Computed values

Q: What does r2SCAN+U give for monoclinic gadolinium molybdate?
A: The elastic shear modulus is 33 GPa and the elastic modulus (E) is 86 GPa.

Task: estimate the r²SCAN result for NiYP2 (No. 62).
Answer: magnetic moment 0.03 μB per atom

Task: estimate the r²SCAN result for Al2Pd2Ce(100) surface (No. 129).
Answer: workfunction 3.90 eV

Task: estimate the r2SCAN+rVV10 result for tetragonal thallium indium selenide(110) surface.
Answer: surface energy per unit area 0.31 J/m2

Q: What does spin-polarised G₀W₀@HSE06 give for GaNiO3 (No. 2)?
A: The height of the lowest empty d state above the conduction band bottom from one-shot GW on top of HSE06 is 0.00 eV.

Task: estimate the r²SCAN result for Sr3CrN3 (P63/m).
Answer: elastic shear modulus 33 GPa and elastic modulus (E) 83 GPa

Q: What does r²SCAN give for Be3Co (No. 225)?
A: The theoretical bandgap energy is 0.00 eV.

Q: What does r²SCAN give for AlRb2H5 (No. 62)?
A: The mass of H2 liberated in step 1 per unit mass of starting material is 1.49 %.

Task: estimate the r²SCAN result for V4Mn3Os (Pmmm).
Answer: density 8.60 g/cm^3, decomposition energy (negative if stable) 8 meV atom⁻¹, E_coh per atom 4.83 eV atom⁻¹ and N(EF) 0.48 per eV per atom

Q: What does r²SCAN give for Ba2MgSeO6 (Fm-3m)?
A: The bulk modulus B0 is 131 GPa.

Task: estimate the r²SCAN result for Ir3Fe13 (No. 221).
Answer: enthalpy of formation -0.13 eV atom⁻¹

Q: What does r²SCAN give for Rh3Cr (No. 221)?
A: The density is 11.05 g/cm^3, the decomposition energy (negative if stable) is -27 meV atom⁻¹, the E_coh per atom is 5.11 eV atom⁻¹ and the N(EF) is 0.95 per eV per atom.

Task: estimate the HSE06 result for Na2SnBr4 (Cmmm).
Answer: theoretical Eg (direct) 3.54 eV

Task: estimate the r²SCAN result for IrMoSi(111) surface (No. 62).
Answer: surface energy per unit area 2.60 J/m2

Q: What does r²SCAN give for the (310) surface of CaMn3Ti4O12 (Im-3) (remark: may be polar)?
A: The surface energy per unit area is 1.40 J/m2.

Task: estimate the r²SCAN result for Ruddlesden–Popper V3Sr4O10 (remark: the magnetic order is undecided).
Answer: maximum local magnetic moment 0.86 μ_B and abs(P(EF)) 98 %

Q: What does r²SCAN give for the (110) surface of BaNi8As4 (I4/m) (no spin)?
A: The surface energy per unit area is 1.13 J/m2.

Q: What does r2SCAN+rVV10 give for Sn2Th3N2(111) surface (No. 12)?
A: The workfunction is 3.62 eV.

Task: estimate the r2SCAN+D4 result for GST-124 (GeSb2Te4) (No. 160).
Answer: magnetic moment 0.00 μB per atom

Task: estimate the r2SCAN+U result for FeCu8Y3Sr6O22 (No. 10).
Answer: enthalpy of formation -2.14 eV atom⁻¹

Q: What does HSE06 give for Ho2O2Se (No. 139) (remark: 4f levels left out)?
A: The theoretical Eg (direct) is 3.38 eV and the theoretical band gap including spin-orbit coupling is 2.91 eV.

Q: What does HSE06, without spin-orbit coupling give for liberite (lithium beryllium silicate)?
A: The theoretical absorber band gap in the cell is 8.11 eV.

Q: What does r²SCAN give for Ni3Ti7 (No. 186)?
A: The volume is 15.5 Å3/atom.

Q: What does r²SCAN give for the (102) surface of MgAl2GeN4 (I-42m)?
A: The ionization potential (IP) is 5.13 eV.

Q: What does r²SCAN give for Nb2Ti3Ge3(11-22) surface (No. 193)?
A: The workfunction is 4.07 eV.

Q: What does r²SCAN give for CaLiAsO4 (No. 63)?
A: The bulk modulus B0 is 86 GPa.

Q: What does r²SCAN give for GaTcV (No. 107)?
A: The maximum local magnetic moment is 1.04 μ_B, the magnetization is 0.00 T, the abs(P(EF)) is 0.00 % and the magnetic energy difference ΔE = E_other − EFM (lowest-energy other order) is -30 meV per magnetic atom.

Q: What does Boltzmann equation in PET-MAD, on a structure that the potential relaxed and DFT didn't give for OsAl2 (I4/mmm) (temperature: 300)?
A: The relative coherence contribution to the lattice thermal conductivity at 300 K (BTE, machine-learned potential) is 0.00 %, the Γ_4ph/Γ_total of heat-carrying modes (300 K, BTE, ML potential) is 4.0 %, the MLIP-BTE mean free path Λ50 at 50% thermal conductivity accumulation at 300 K is 66.5 nm, the κL along a at 300 K (MLIP, BTE) is 24.20 W m⁻¹ K⁻¹, the MLIP-BTE κl ∥ b at 300 K is 24.20 W m⁻¹ K⁻¹ and the phonon thermal conductivity along the c axis at 300 K from the BTE with an ML potential is 19.80 W m⁻¹ K⁻¹.

Task: estimate the r²SCAN result for Heusler MnNi2Ge (No. 225).
Answer: bulk modulus B0 174 GPa

Task: estimate the r2SCAN+rVV10 result for realgar (As4S4) (P21/c).
Answer: enthalpy of formation -0.16 eV atom⁻¹
Experiment gives it a formation enthalpy of -31.3 kJ/mol for AsS (realgar (α), 298 K).

Q: What does G₀W₀@HSE06 with spin-orbit coupling give for SnSrLi2Te4 (No. 121)?
A: The E_inv (G0W0, negative for inverted bands) is 2.17 eV and the class margin from G₀W₀ quasiparticle energies is 2.17 eV.

Q: What does r²SCAN give for Pd5Se2 (No. 15)?
A: The enthalpy of formation is -0.20 eV atom⁻¹.